Simulation summary

crystal & symmetry & theory & remark & energy relative to the composition-weighted average of GaP and InP in their P42/mnm forms [meV atom⁻¹] \\
\hline
orthorhombic InGa$_{3}$P$_{4}$ & Amm2 & LDA & doubtful: it includes the strain energy of another functional's geometry & 21.52 \\